ordered TiSi₀.₅Ge₀.₅ (space group Pmmm) by PET-OMat-S (machine-learned potential) (remark: without LO-TO splitting) => top optical phonon 355 cm-1
InAl₂Sb₃ (space group Imm2), [010], [100] shear strain component = +0.75% by GGA-PBEsol (remark: without LO-TO splitting) => top optical phonon 307 cm-1
chromium diarsenide (CrAs₂) (space group P6̄m2) by DFT-LDA (remark: without LO-TO splitting) => top optical phonon 356 cm-1
Li₅HF₄ (space group R3̄m) by SG4 (remark: without LO-TO splitting) => top optical phonon 1083 cm-1
Ge₃SeTe₂ (space group I4/mmm) by WC (remark: without LO-TO splitting) => top optical phonon 123 cm-1
WPt₂Co (space group Cmcm) by MACE-MPA-0 (machine-learned potential) (remark: without LO-TO splitting) => top optical phonon 207 cm-1
BaCuSO (space group Pmmm) by HSE (remark: without LO-TO splitting) => top optical phonon 434 cm-1
Au₅Zn (space group P6̄2m) by PET-OMat-S (machine-learned potential) (remark: without LO-TO splitting) => top optical phonon 141 cm-1